Calculated properties

monoclinic HfO2, N replacing O adjacent to Nb replacing Hf, charge -1, spin 1/2, on the O site with 4 Hf at a mean 2.20 Å, about C1 symmetry, nucleus: Hf with 6 O at 2.06 to 2.25 Å and 1 N at 2.12 Å, 3.34 Å from the atom with the most spin, mean of 2 alike / HSE (remark: hardly checked against measurements for such a metal; the isotropic part lacks core polarization) / A_iso(¹⁷⁷Hf): 19.5 MHz / ¹⁷⁷Hf dipolar HFC A_dip (A∥ = A_iso + 2A_dip): -0.46 MHz
ordered Hf0.5Zr0.5O2 [Pc, monoclinic], Al replacing Zr adjacent to Si replacing Hf, polar orthorhombic phase, Hf and Zr in alternate (001) planes, charge 0, spin 1/2, about C1 symmetry, nucleus: Hf with 7 O at 2.09 to 2.25 Å, 3.66 Å from the atom with the most spin / PBEsol on HSE06 geometries (remark: a lower, rearranged state exists; the isotropic part lacks core polarization) / A_iso(¹⁷⁷Hf): -8.69 MHz / ¹⁷⁷Hf dipolar HFC A_dip (A∥ = A_iso + 2A_dip): 0.18 MHz